First-principles data

With rMS-RPBEl, we obtain for BaAgAlGa2 (Imm2, No. 44) a density of states within about 0.2 eV of the Fermi energy of 0.400 states/eV per atom.

Calculations on Pt3AgCu4 (Pmm2, No. 25) (-3% uniaxial deformation along [010]) with DFT (PBEsol) yield a density of states within about 0.2 eV of the Fermi energy of 0.493 states/eV per atom and a uniaxial stress (tension positive) of -1.910 GPa.

Calculations on MnRhNiZn (Pmmm, No. 47) with HSE06 hybrid DFT yield a density of states within about 0.2 eV of the Fermi energy of 0.252 states/eV per atom, a spin polarisation in the vicinity of the Fermi level of -20.23 % and a largest on-site spin moment of 4.125 Bohr magnetons.

Calculations on HfFeAl5 (P4/mmm) (-1.2% biaxial strain in the (110) plane) with rSCAN (remark: doubtful: the average over energy may be far from the value at the Fermi level itself, and can even change the other way) yield a density of states within about 0.2 eV of the Fermi energy of 0.362 states/eV per atom.

Calculations on Pt2Au3 (R-3m, No. 166) (at 8 gigapascals) with r2SCAN meta-GGA yield a density of states within about 0.2 eV of the Fermi energy of 0.414 states/eV per atom.

With HSE06 hybrid DFT, we obtain for La4IrSeS2 (P2/m, No. 10) a density of states within about 0.2 eV of the Fermi energy of 0.524 states/eV per atom.

Calculations on SrPtSn2Ge (I4mm) (on the lattice of SrNiSn2Ge) with optB88-vdW yield a density of states within about 0.2 eV of the Fermi energy of 0.265 states/eV per atom.

With WC, we obtain for Sr2FeMoO6 (I4/m, No. 87) a density of states within about 0.2 eV of the Fermi energy of 0.175 states/eV per atom, a spin polarisation in the vicinity of the Fermi level of -99.99 % and a largest on-site spin moment of 3.672 Bohr magnetons.

Calculations on TaCo2Al5 (I4/mmm, No. 139) (at 3 gigapascals) with DFT-LDA yield a density of states within about 0.2 eV of the Fermi energy of 0.207 states/eV per atom.

With revTPSS, we obtain for Ti7AlN2 (Fm-3m, No. 225) a density of states within about 0.2 eV of the Fermi energy of 1.017 states/eV per atom.

Calculations on PdNiAu6 (I4/mmm, No. 139) with DFT (PBEsol) yield a density of states within about 0.2 eV of the Fermi energy of 0.498 states/eV per atom.

Calculations on NiRh7Pd2 (C2, No. 5) (+1.6% equibiaxial strain in (001)) with DFT (PBEsol) yield a density of states within about 0.2 eV of the Fermi energy of 1.653 states/eV per atom, a spin polarisation in the vicinity of the Fermi level of -1.48 %, a largest on-site spin moment of 0.379 Bohr magnetons, a strain-induced change in total energy of 10.92 meV/atom and an average in-plane stress (tensile positive) of 7.727 GPa.

With DFT (PBEsol), we obtain for TaNi3 (Pmmn, No. 59) a density of states within about 0.2 eV of the Fermi energy of 0.614 states/eV per atom.

Calculations on Ga4AlN2As3 (R3m) with DFT (PBEsol) yield a density of states within about 0.2 eV of the Fermi energy of 0.072 states/eV per atom.

With DFT (PBEsol), we obtain for VHfCN (R3m) a density of states within about 0.2 eV of the Fermi energy of 0.438 states/eV per atom and an average band velocity magnitude at EF of 4.102 10⁵ m/s.

With SCAN+rVV10, we obtain for VFe2Ni5 (I4/mmm, No. 139) (remark: doubtful) a density of states within about 0.2 eV of the Fermi energy of 0.514 states/eV per atom, a spin polarisation in the vicinity of the Fermi level of -68.71 % and a largest on-site spin moment of 2.856 Bohr magnetons.

Calculations on BaAg2Si (R3m) with DFT (PBEsol) yield a density of states within about 0.2 eV of the Fermi energy of 0.566 states/eV per atom and an average band velocity magnitude at EF of 4.259 10⁵ m/s.

With DFT-LDA, we obtain for BaNiIrSi2 (I-4m2, No. 119) (using the BaPtIrSi2 cell parameters) a density of states within about 0.2 eV of the Fermi energy of 0.602 states/eV per atom.

Calculations on Hf2Mn3Fe (R-3m, No. 166) with DFT (PBEsol) (remark: doubtful: the average over energy may be far from the value at the Fermi level itself, and can even change the other way) yield a density of states within about 0.2 eV of the Fermi energy of 0.934 states/eV per atom.

Calculations on BaRuN3 (Cmcm, No. 63) with vdW-DF-cx yield a density of states within about 0.2 eV of the Fermi energy of 0.341 states/eV per atom and an energy relative to the Pmc21 phase of -87.33 meV/atom.

Calculations on MgFePd6 (P4/mmm, No. 123) (-2% equibiaxial strain in (001)) with MVS yield a density of states within about 0.2 eV of the Fermi energy of 0.779 states/eV per atom, a spin polarisation in the vicinity of the Fermi level of -28.05 % and a largest on-site spin moment of 3.469 Bohr magnetons.

Calculations on delafossite PdCoO2 (R-3m, No. 166) (-2% uniaxial deformation along [0001]) with r2SCAN meta-GGA yield a density of states within about 0.2 eV of the Fermi energy of 0.114 states/eV per atom, a strain-induced change in total energy of 6.826 meV/atom and a uniaxial stress (tension positive) of -10.72 GPa.

Calculations on CoCu2Al4 (Cmmm, No. 65) with DFT-LDA yield a density of states within about 0.2 eV of the Fermi energy of 0.287 states/eV per atom.

With DFT (PBEsol), we obtain for PbCdTeSe (P4/mmm, No. 123) a density of states within about 0.2 eV of the Fermi energy of 0.171 states/eV per atom and an average band velocity magnitude at EF of 6.598 10⁵ m/s.